Task: estimate the HSE06 result for Cs2CuMnI2Cl4 [Fmmm, No. 69].
Answer: theoretical band gap 1.4 eV

Task: estimate the r²SCAN result for the (001) surface of ScMnGe [P4/nmm] (20.2 Å film).
Answer: net magnetic moment μ 1.3 μ_B/atom

Task: estimate the PBEsol result for the (100) surface of MnFe5Ni6 [C2/m] (6.1 Å film).
Answer: density of states N(E) averaged over approximately EF ± 0.2 eV 1.166 states/eV per atom, spin polarization near the Fermi level -33.56 % and highest spin magnetic moment among all atomic sites 2.789 μ_B

Q: What does r²SCAN0 give for Li2SnGeS4 [Cm, No. 8]?
A: The theoretical largest energy gap near the Fermi level is 3.581 eV and the theoretical energy gap between occupied and unoccupied states is 3.581 eV.